Computed values

| Formula | Space group | Case | Method | Result |
|---|---|---|---|---|
| Ni4In3Sn2Sb | P3m1 | under biaxial strain of -1.2% in the (0001) plane | CHGNet 0.3.0 (machine-learned potential) | strain energy 1.241 meV/atom; half-trace of the in-plane stress tensor (compression negative) -0.848 GPa |
| Ba2In7Sn | P-4m2 | uniaxially strained by -1.5% along [110], zero transverse strain | DFT-PBEsol | strain energy 1.594 meV/atom; uniaxial normal stress (compression negative) -1.054 GPa |
| Mg4HgPbSe4Te2 | Cm | -1.5% biaxial strain in the (010) plane | CHGNet 0.3.0 (machine-learned potential) | strain energy 0.872 meV/atom; half-trace of the in-plane stress tensor (compression negative) -0.287 GPa |
| Nb2O5 | C2/m | +4.5% shear deformation between [001] and [010] | DFT-r2SCAN | strain energy 2.148 meV/atom; shearing stress 0.890 GPa |
| Sc3SnO2 | P63/mmc | +0.75% shear deformation between [0001] and [1-100] | MACE-MPA-0 (machine-learned potential) | strain energy 0.160 meV/atom; shearing stress 0.440 GPa |
| In7Te10 | R32 | -0.75% biaxial strain in the (0001) plane | MACE-MPA-0 (machine-learned potential) | strain energy 0.348 meV/atom; half-trace of the in-plane stress tensor (compression negative) -0.191 GPa |
| Na2VS2F | C2/m | +3.38% shear deformation between [010] and [100] | DFT-HSE06 | strain energy 2.262 meV/atom; shearing stress 1.302 GPa |
| HfZrPt2Pd4 | P4/mmm | under biaxial strain of +0.8% in the (110) plane | MACE-MPA-0 (machine-learned potential) | strain energy 2.072 meV/atom; half-trace of the in-plane stress tensor (compression negative) 2.503 GPa |